First-principles data

gas-phase oxidative addition Pt(acac)2 + CH3CH2I → Pt(C2H5)(acac)2I, acac: acetylacetonate by ωB97X-D3(BJ) => q_Hirshfeld(Pt) in the product 0.59 e